Simulation summary

| Crystal | Case | Method | Remark | Quadrupole coupling C_Q of ¹⁷O [MHz] |
|---|---|---|---|---|
| amorphous InGaZnO4 | O atom (bonded to 2 Ga and 1 Zn at 1.84 to 1.95 Å), defect-free, quenched sample 6 | HSE06 on r²SCAN geometries | such values missed their lab check; a learned potential made the glass | 3.90 |